Simulation summary

## rutile GeO2 [P42/mnm], Cu on Ge's site, charge +1, spin 2, about C2v symmetry, nucleus: Cu with 6 O at 1.90 to 1.98 Å, part of the defect and with the most spin
HSE06 results
remark: transition-metal guests' couplings missed their lab check; much of the isotropic part may be the PAW potential's error; the orbital term is left out, and may be large
copper-63 isotropic hyperfine parameter: -160 MHz

## alpha-Al2O3 [R-3c], N on O's site next to interstitial Cu, charge -1, spin 1/2, about C1 symmetry, nucleus: Cu with 1 N at 1.93 Å, 3 O at 2.01 to 2.29 Å and 2 Al at 2.12 to 2.25 Å, part of the defect, 2.12 Å from the atom with the most spin
PBEsol on HSE06 geometries results
remark: transition-metal guests' couplings missed their lab check; this charge is never the stable one
copper-63 isotropic hyperfine parameter: 2265 MHz
axial hyperfine parameter b of copper-63 (A∥ = a_iso + 2b): 50.9 MHz

## quartz (silicon(IV) oxide) [P3221], C–Cu defect pair (C(O)–Cu(i)), charge +2, spin 1/2, about C1 symmetry, nucleus: Cu with 2 O at 1.86 to 1.89 Å and 1 C at 2.11 Å, part of the defect, 2.11 Å from the atom with the most spin
DD-PBE0 on HSE06 geometries results
remark: transition-metal guests' couplings missed their lab check; may be spin-contaminated; much of the isotropic part may be the PAW potential's error; the orbital term is left out, and may be large
copper-63 isotropic hyperfine parameter: 512 MHz

## baddeleyite-type hafnium dioxide, Zr–Cu defect pair (Zr(Hf)–Cu(i)), charge 0, spin 1/2, about C1 symmetry, nucleus: Cu with 3 O at 1.95 to 2.19 Å, 1 Zr at 2.55 Å and 3 Hf at 2.63 to 2.74 Å, part of the defect, 2.55 Å from the atom with the most spin
DD-PBE0 on HSE06 geometries results
remark: transition-metal guests' couplings missed their lab check; this charge is never the stable one
copper-63 isotropic hyperfine parameter: 1838 MHz
axial hyperfine parameter b of copper-63 (A∥ = a_iso + 2b): 41.4 MHz